Simulation summary

At the r2SCAN+rVV10 level, InZnAgTe₃(512̄) in Cm shows a γ_surf of 0.4 J m⁻². According to r2SCAN, Ga₅Co₂Nd(110) in Immm (nonmagnetic calculation) has a γ_surf of 1.4 J m⁻². At the r2SCAN level, GaNiHf₄(201) in P4/mcc shows a γ_surf of 2.1 J m⁻². According to r2SCAN, L12 AuCu₃(100) in Pm3̄m has a γ_surf of 1.5 J m⁻².